Calculated properties

tetragonal CdHgSeTe (space group P-4m2, No. 115), ordered, space group Pmm2, 33% unlike pairs by HSE06 hybrid DFT (remark: doubtful: it includes the strain energy of another functional's geometry) => energy relative to the ordered P-4m2 structure 0.005 meV/atom